First-principles data

Q: What does DFT (r2SCAN) give for Mo_i in amorphous Nb2O5 (in the +1 charge state, mean over the most stable site of each cell) (remark: this method missed its lab check; a learned potential made the glass)?
A: The shortest interatomic distance from Mo is 2.02 Å.